First-principles data

[G0W0 with the Bethe-Salpeter equation (from r2SCAN)] WMg3N4 (space group I-42m): energy of the lowest direct exciton by G0W0 and the Bethe-Salpeter equation = 4.42 eV, theoretical binding energy of the exciton that the optical gap counts = 0.48 eV
[r²SCAN] ordered Hf2.5Zr0.5N2 (space group Pmmm): formation energy = -1.56 eV/atom
[r2SCAN+rVV10] YTbSb2 (space group P-3m1), (01-11) surface: work function = 3.11 eV
[the study of adsorption in HSE06 (starting from r2SCAN's structures)] Cu2AuZn3 (space group Immm), (132) surface: adsorption energy of H by HSE06 = -0.12 eV, adsorption energy of CO by HSE06 = -0.31 eV, adsorption energy of H less that of CO by HSE06 = 0.19 eV
[r²SCAN] Sn3Ni20B6N (space group I4mm), spin-restricted: formation energy = -0.18 eV/atom
[r²SCAN] RbB4CN3 (space group P63/mmc): magnetic moment = 0.00 μB/atom
[r²SCAN] Ca5Pd24Ag2Tl (space group Cmmm): volume = 16.6 Å³/atom
[r²SCAN] Pb2Ta2Sc3B8 (space group R-3m): magnetic moment = 0.00 μB/atom
[HSE06] Ca7PbCu8O16 (space group P4/mmm): formation energy = -1.68 eV/atom
[r2SCAN+U+rVV10] TlFeCO6Te (space group P1), (102) surface (remark: perhaps lowered by a distortion): surface energy = 0.44 J/m2
[r²SCAN] Pt3IrSi2 (space group P-4m2): bulk modulus = 245 GPa
[r²SCAN] V15IrIn15AsO64 (space group P1): volume = 11.0 Å³/atom
[HSE06] PdBa4Se3 (space group P-6m2): theoretical least direct gap = 1.05 eV, theoretical band gap with spin-orbit coupling = 1.00 eV
[r²SCAN] MoNb2Ge2 (space group P4/mbm): magnetic moment = 0.00 μB/atom
[r²SCAN] Cu8As3Se (space group Pmma): volume = 14.2 Å³/atom
[r²SCAN] Cs2K2Mg3F10 (space group I4/mmm): volume = 14.9 Å³/atom
[PBEsol] Ti3C2As (space group P63/mmc): volume = 11.9 Å³/atom
[r2SCAN+rVV10] CdSiN2 (space group Pna21): bulk modulus = 195 GPa
[r2SCAN+rVV10] SnZn19Te20 (space group I-4), (111) surface: surface energy = 0.49 J/m2
[r²SCAN] Al3CaC2N (space group P63/mmc): magnetic moment = 0.00 μB/atom
[r²SCAN] FeSiP6 (space group C2/m): formation energy = -0.22 eV/atom
[r²SCAN] Tl2Pd5Y (space group I4/mmm): formation energy = -0.47 eV/atom
[r²SCAN] AuTa36Si17C18 (space group P-6m2), (10-10) surface: surface energy = 2.01 J/m2
[r2SCAN+rVV10] Zn2Pt2LaBa2NaC12 (space group P-3m1): density = 6.14 g/cm³, energy above competing phases = 24 meV/atom, cohesive energy = 6.20 eV/atom, states at Fermi level = 0.25 per eV per atom
[PET-MAD] ThMnBi25PbTe7Se11S3 (space group P1), (001) surface: adsorption energy of whole H2O by a learned potential, which relaxed the structures = -0.12 eV
[r2SCAN+rVV10] Bi3Mn2SbS8 (space group Cm), (31-1) surface: surface energy = 0.51 J/m2
[r²SCAN] MnSi2 (space group Cmce), (310) surface: work function = 4.49 eV
[r²SCAN] Ba6Zn2MnHfMo2O18 (space group Immm): largest atomic moment = 2.52 μB, magnetisation = 0.00 T, lead of parallel spins over the best other order = -3 meV per magnetic atom
[r2SCAN+rVV10] HfCs2Te3 (space group Cmcm): volume = 43.8 Å³/atom
[r²SCAN] ordered Sc2HfC2I0.5Br0.5 (space group Pmma): shear modulus = 84 GPa, Young's modulus = 204 GPa
[r²SCAN] CdS2 (space group P-421m): formation energy = -0.40 eV/atom
[r2SCAN+rVV10] ordered TiTe1.5S0.5 (space group Pm), (100) surface: surface energy = 0.17 J/m2